Within r²SCAN, against HSE06's band edges, hydrogen at an interstitial site (H_i) in Cu2GeTeS2 [Imm2, orthorhombic] is found to have a donor energy level below the bottom of the conduction band of 0.40 eV, an ionization energy of the deepest defect level, measured from the nearer band edge of 0.40 eV, an acceptor ionization energy of 0.60 eV and a H⁺ interstitial formation energy at the valence band edge of 1.07 eV.
Nitrogen at the oxygen position (N_O) in monazite-type YPO4 was studied in r²SCAN, against HSE06's band edges, where its donor energy level below the bottom of the conduction band equals 5.88 eV, its ionization energy of the deepest defect level, measured from the nearer band edge equals 2.77 eV, its acceptor ionization energy equals 2.77 eV, its classical capture barrier equals 2.07 eV and its E_peak of the acceptor emission equals 3.43 eV.
Interstitial H in MgZnTeSe [R3m] was studied in r²SCAN, against HSE06's band edges, where its donor energy level below the bottom of the conduction band equals 1.59 eV, its acceptor ionization energy equals 0.54 eV, its ionization energy of the deepest defect level, measured from the nearer band edge equals 0.54 eV and its H⁺ interstitial formation energy at the valence band edge equals 1.49 eV.
Hydrogen at an interstitial site (H_i) in Cu2SiTe2Se [Cmc2_1, orthorhombic] was studied in r²SCAN+rVV10, against HSE06's band edges, where its donor energy level below the bottom of the conduction band equals 0.85 eV, its acceptor ionization energy equals 0.16 eV, its ionization energy of the deepest defect level, measured from the nearer band edge equals 0.16 eV and its H⁺ interstitial formation energy at the valence band edge equals 1.33 eV.
Hydrogen at an interstitial site (H_i) in Au3TaTe4 [P-43m, cubic] was studied in r²SCAN+rVV10, against HSE06's band edges, where its donor energy level below the bottom of the conduction band equals 1.49 eV, its acceptor ionization energy equals 0.26 eV, its ionization energy of the deepest defect level, measured from the nearer band edge equals 0.26 eV and its H⁺ interstitial formation energy at the valence band edge equals 1.46 eV.
Within r²SCAN, against HSE06's band edges, Ni on Cu's site in NaCuZnSiS4 [I-4] is found to have a donor energy level below the bottom of the conduction band of 2.37 eV, an acceptor ionization energy of 2.61 eV, an ionization energy of the deepest defect level, measured from the nearer band edge of 0.88 eV, an E_peak of the acceptor emission of 2.07 eV and a classical capture barrier of 3.61 eV.
Hydrogen at an interstitial site (H_i) in ScAl3C3 [Pnma, orthorhombic] was studied in a hydrogen-like model (on r²SCAN's band mass) (remark: a hydrogen-like estimate), where its donor energy level below the bottom of the conduction band equals 0.01 eV and its ionization energy of the deepest defect level, measured from the nearer band edge equals 0.01 eV.
Hydrogen at an interstitial site (H_i) in Y3ZnPO3F2 [R-3m, rhombohedral] was studied in r²SCAN, against HSE06's band edges, where its donor energy level below the bottom of the conduction band equals 2.13 eV, its acceptor ionization energy equals 0.13 eV, its ionization energy of the deepest defect level, measured from the nearer band edge equals 0.13 eV and its H⁺ interstitial formation energy at the valence band edge equals 1.46 eV.
Copper at an interstitial site (Cu_i) in α-quartz GeO2 [P3_121, trigonal] was studied in r²SCAN, against HSE06's band edges, where its donor energy level below the bottom of the conduction band equals 0.23 eV and its ionization energy of the deepest defect level, measured from the nearer band edge equals 1.97 eV.
Hydrogen at an interstitial site (H_i) in HgSi2O4 [R-3m, rhombohedral] was studied in r²SCAN+rVV10, against HSE06's band edges (remark: relaxed again to a c axis 24% shorter than its try's), where its donor energy level below the bottom of the conduction band equals 1.37 eV, its acceptor ionization energy equals 0.23 eV, its ionization energy of the deepest defect level, measured from the nearer band edge equals 0.23 eV and its H⁺ interstitial formation energy at the valence band edge equals 1.87 eV.
Within r²SCAN, against HSE06's band edges, hydrogen at an interstitial site (H_i) in NaLi3B4C4 [P-3m1, trigonal] is found to have a donor energy level below the bottom of the conduction band of 0.51 eV, an acceptor ionization energy of 1.27 eV, an ionization energy of the deepest defect level, measured from the nearer band edge of 0.51 eV and a H⁺ interstitial formation energy at the valence band edge of 0.89 eV.
A tellurium vacancy (V_Te) in Sr4GeTe2 [I-42d, tetragonal] was studied in r²SCAN+rVV10, against HSE06's band edges, where its donor energy level below the bottom of the conduction band equals 0.96 eV and its ionization energy of the deepest defect level, measured from the nearer band edge equals 0.59 eV.